First-principles data

| formula | system | method | remark | spacing of the (q/q−1) and (q+1/q) charge transition levels, U_eff = ε(q/q−1) − ε(q+1/q), at q = +1 [eV] | spacing of the (q/q−1) and (q+1/q) charge transition levels, U_eff = ε(q/q−1) − ε(q+1/q), at q = 0 [eV] | spacing of the (q/q−1) and (q+1/q) charge transition levels, U_eff = ε(q/q−1) − ε(q+1/q), at q = -1 [eV] |
|---|---|---|---|---|---|---|
| a Si vacancy near the interface of SiO2 on 4H-SiC(1-100) | 2.1 Å into the 4H-SiC from interface 2, at a site bonded to 4 C | HISS | one site in one model; the defect moves or rebonds away from this site; includes a wider rearrangement of the stack; the same calculation in HSE06 missed its lab check | 1.60 | 0.43 | -0.29 |